Simulation summary

Calculations on an O vacancy holding one H (charge 0; with one electron trapped on metals) in amorphous In-Ga-Zn-O (In:Ga:Zn = 2:1:2) with HSE06 on r²SCAN geometries (remark: not checked against measurements; a learned potential made the glass; such forms are almost never the stable ones; some sites may ionize in a larger cell; some sites have a separate and much higher structure than the next lower charge's) yield an rms width of the whole ESR spectrum from In, Ga and H hyperfine splittings (mean of 12 sites) of 355.7 mT, a narrowest overall EPR linewidth (standard deviation) from In, Ga and H hyperfine interactions across 12 sites of 62.0 mT, an rms width of the whole ESR spectrum from In, Ga and H hyperfine splittings (largest of 12 sites) of 718.4 mT and a site-to-site scatter (1σ, 12 sites) in the standard deviation of the entire EPR pattern arising from In, Ga and H hyperfine interactions of 235.9 mT. With HSE06 on r²SCAN geometries, we obtain for an O vacancy with one H 2.5 Å away (charge 0; as H on metal; the missing O was bonded to 1 In, 1 Ga and 1 Zn; the metals nearest to the vacant site are In at 2.0 Å, Zn at 2.2 Å, In at 2.6 Å, Ga at 3.1 Å and Zn at 3.1 Å) in InGaZnO4 in a low-density amorphous state at 5.24 g/cm³ (remark: not checked against measurements; a learned potential made the glass; this form is never the stable one in HSE06) an RMS field spread σ_B of the whole In, Ga and H EPR hyperfine pattern about its center of gravity of 440.4 mT, a square root of the second central moment of the full EPR spectrum due to In, Ga and H hyperfine interactions without the nucleus contributing most of 6.8 mT and a participation ratio (PR) of the spin density as a fraction of a roughly 170-atom cell of 0.026. With r²SCAN, we obtain for an O vacancy holding one H (charge 0; as H on metal; the missing O was bonded to 3 Ga; nearest metals Ga at 1.8 Å, Ga at 2.3 Å, Ga at 2.8 Å, Ga at 3.1 Å and Ga at 3.6 Å) in amorphous Ga2O3 (remark: not checked against measurements; a learned potential made the glass; this form is never the stable one in HSE06) an RMS field spread σ_B of the whole In, Ga and H EPR hyperfine pattern about its center of gravity of 150.4 mT, a square root of the second central moment of the full EPR spectrum due to In, Ga and H hyperfine interactions without the nucleus contributing most of 11.2 mT and a participation ratio (PR) of the spin density as a fraction of a roughly 180-atom cell of 0.022. With LAK on r²SCAN geometries, we obtain for an O vacancy (charge +1; the missing O was bonded to 2 Ga and 1 Zn; nearest metals Ga at 1.9 Å, Zn at 2.5 Å, Zn at 2.9 Å, Ga at 3.2 Å and Ga at 3.5 Å) in amorphous gallium-zinc oxide (2:1 Ga:Zn) (remark: not checked against measurements; a learned potential made the glass; this form is never the stable one in HSE06) an RMS field spread σ_B of the whole In, Ga and H EPR hyperfine pattern about its center of gravity of 113.1 mT, a square root of the second central moment of the full EPR spectrum due to In, Ga and H hyperfine interactions without the nucleus contributing most of 9.8 mT and a participation ratio (PR) of the spin density as a fraction of a roughly 170-atom cell of 0.028. With r²SCAN, we obtain for an O vacancy with one H 2.0 Å away (charge 0; as H on metal; the missing O was bonded to 3 In and 1 Zn; the metals nearest to the vacant site are In at 1.9 Å, Ga at 1.9 Å, In at 2.5 Å, In at 3.0 Å and Zn at 3.0 Å) in amorphous In-Ga-Zn-O (In:Ga:Zn = 4:1:1) (remark: not checked against measurements; a learned potential made the glass; the structure isn't a minimum in HSE06; it may ionize in a larger cell; this form is never the stable one in HSE06) an RMS field spread σ_B of the whole In, Ga and H EPR hyperfine pattern about its center of gravity of 134.3 mT, a square root of the second central moment of the full EPR spectrum due to In, Ga and H hyperfine interactions without the nucleus contributing most of 46.7 mT and a participation ratio (PR) of the spin density as a fraction of a roughly 170-atom cell of 0.053. With LAK on r²SCAN geometries, we obtain for an O vacancy holding one H (charge 0; with one electron trapped on metals) in amorphous In-Ga-Zn-O (In:Ga:Zn = 2:3:1) (remark: not checked against measurements; a learned potential made the glass; such forms are almost never the stable ones; some sites may ionize in a larger cell; some sites aren't minima in HSE06; some sites have a separate and much higher structure than the next lower charge's) an rms width of the whole ESR spectrum from In, Ga and H hyperfine splittings (mean of 22 sites) of 245.7 mT, a narrowest overall EPR linewidth (standard deviation) from In, Ga and H hyperfine interactions across 22 sites of 65.7 mT, an rms width of the whole ESR spectrum from In, Ga and H hyperfine splittings (largest of 22 sites) of 851.6 mT and a site-to-site scatter (1σ, 22 sites) in the standard deviation of the entire EPR pattern arising from In, Ga and H hyperfine interactions of 205.9 mT. Calculations on an O vacancy with one H 3.5 Å away (charge 0; as H on metal; the missing O was bonded to 1 Ga and 3 Zn; the metals nearest to the vacant site are Zn at 1.6 Å, Zn at 2.0 Å, Zn at 2.0 Å, Zn at 2.2 Å and Zn at 3.2 Å) in amorphous In-Ga-Zn-O (In:Ga:Zn = 2:1:3) with LAK on r²SCAN geometries (remark: not checked against measurements; a learned potential made the glass; this form is never the stable one in HSE06) yield an RMS field spread σ_B of the whole In, Ga and H EPR hyperfine pattern about its center of gravity of 14.8 mT, a square root of the second central moment of the full EPR spectrum due to In, Ga and H hyperfine interactions without the nucleus contributing most of 12.0 mT and a participation ratio (PR) of the spin density as a fraction of a roughly 160-atom cell of 0.073. With HSE06 on r²SCAN geometries, we obtain for an O vacancy holding one H (charge 0; as H on metal; the missing O was bonded to 3 In; nearest metals In at 2.0 Å, In at 2.0 Å, In at 2.3 Å, Zn at 2.8 Å and Zn at 3.0 Å) in amorphous In-Ga-Zn-O (In:Ga:Zn = 4:2:3) (remark: not checked against measurements; a learned potential made the glass; it may ionize in a larger cell; this form is never the stable one in HSE06) an RMS field spread σ_B of the whole In, Ga and H EPR hyperfine pattern about its center of gravity of 47.4 mT, a square root of the second central moment of the full EPR spectrum due to In, Ga and H hyperfine interactions without the nucleus contributing most of 29.2 mT and a participation ratio (PR) of the spin density as a fraction of a roughly 170-atom cell of 0.048. With HSE06 on r²SCAN geometries, we obtain for an O vacancy with one H 3.6 Å away (charge 0; as H on metal; the missing O was bonded to 4 In; the metals nearest to the vacant site are In at 2.0 Å, In at 2.2 Å, In at 2.4 Å, In at 2.5 Å and In at 3.5 Å) in amorphous indium-zinc oxide (5:1 In:Zn) (remark: not checked against measurements; a learned potential made the glass; it may ionize in a larger cell; this form is never the stable one in HSE06) an RMS field spread σ_B of the whole In, Ga and H EPR hyperfine pattern about its center of gravity of 187.8 mT, a square root of the second central moment of the full EPR spectrum due to In, Ga and H hyperfine interactions without the nucleus contributing most of 98.3 mT and a participation ratio (PR) of the spin density as a fraction of a roughly 170-atom cell of 0.090.